Calculated properties

With r2SCAN on HSE06 geometries, we obtain for the Sc–Si complex (Sc(Hf)–Si(Hf)) in ferroelectric orthorhombic hafnia (charge 0, spin 1/2, about C1 symmetry, nucleus: O with 1 Si at 1.86 Å and 2 Hf at 2.09 to 2.21 Å, 2.28 Å from the atom with the most spin) (remark: a lower, rearranged state exists; the electron may be partly the host's own; in a test radical the isotropic part was over 25% off the all-electron value) a Fermi contact hyperfine coupling a_iso of ¹⁷O of -46.8 MHz and an anisotropic ¹⁷O hyperfine coupling constant b (A∥ = a + 2b) of -33.9 MHz.